Simulation summary

Compound  Space group  System  Functional  Remark  Result
H4PF  P6_3mc, No. 186  neutral H monovacancy (next to 1 F), 36-atom supercell  PBEsol  -  M_tot per cell 1 μ_B
Cd2SeTe  R3m, No. 160  Sb at the Se position, 1/7 substitution  LDA  doubtful: the moment doesn't fit the electron count, so bands are partly filled on this k-mesh  M_tot per cell 0.778 μ_B; maximum local spin moment 0.136 μ_B
GeSiC2  R3m, No. 160  neutral Ge monovacancy, 28-atom supercell  PBEsol  doubtful: the moment doesn't fit the electron count, so bands are partly filled on this k-mesh  M_tot per cell 1.764 μ_B; maximum local spin moment 0.171 μ_B
KLaTi2O6  P4/mmm, No. 123  neutral Ti monovacancy, 40-atom supercell  vdW-DF  doubtful: the moment doesn't fit the electron count, so bands are partly filled on this k-mesh  M_tot per cell 2.724 μ_B; maximum local spin moment 0.547 μ_B
Si2C3  R-3m, No. 166  B at the C position (next to 4 Si), dopant: B, 16.7%  r2SCAN  doubtful  M_tot per cell 0.272 μ_B; maximum local spin moment 0.094 μ_B
β-gallia  C2/m, No. 12  Hg at the Ga position (4-fold site), dopant: Hg, 25%  r2SCAN+D3(BJ)  -  M_tot per cell 1 μ_B; maximum local spin moment 0.344 μ_B
titania  Fd-3m, No. 227  neutral Ti monovacancy, 24-atom supercell  LDA  -  M_tot per cell 4 μ_B; maximum local spin moment 0.487 μ_B
BiSbSe3  -  Mn at the Bi position in a sheet, dopant: Mn, 25%  PBE  -  M_tot per cell 4 μ_B; maximum local spin moment 3.686 μ_B
rock-salt BaTe  Fm-3m  Sb substituting for Te, 1 in 16  r2SCAN  -  M_tot per cell 1 μ_B
MnIrB2P2  P1, No. 1  S at the B position (6-fold site), 1/12 substitution  HSE06  -  M_tot per cell 10.99 μ_B; maximum local spin moment 3.238 μ_B
copper vanadium selenide  P-43m, No. 215  Pb at the Cu position, 1/12 substitution  PBEsol  -  M_tot per cell 1 μ_B; maximum local spin moment 0.370 μ_B
ZrTiSi2O8  Pm  N substituting for O (site 5 of 6), 12.5% N  PBEsol  -  M_tot per cell 1 μ_B; maximum local spin moment 0.528 μ_B
aluminium oxide  R-3, No. 148  neutral Al monovacancy (site 3 of 3), 40-atom supercell  PBE  -  M_tot per cell 2.999 μ_B; maximum local spin moment 0.436 μ_B
Li2PbGeS4  I-42m, No. 121  neutral Pb monovacancy, 32-atom supercell  PBEsol  doubtful: the moment doesn't fit the electron count, so bands are partly filled on this k-mesh  M_tot per cell 0.728 μ_B; maximum local spin moment 0.037 μ_B
GeSi2N4  P21/m  O substituting for N (site 3 of 4), 1 in 16  LDA  doubtful: the moment doesn't fit the electron count, so bands are partly filled on this k-mesh  M_tot per cell 0.851 μ_B; maximum local spin moment 0.257 μ_B
CsKF2  P4/mmm, No. 123  neutral F monovacancy (next to 4 Cs and 2 K), 32-atom supercell  vdW-DF2  doubtful  M_tot per cell 0.012 μ_B; maximum local spin moment 0.002 μ_B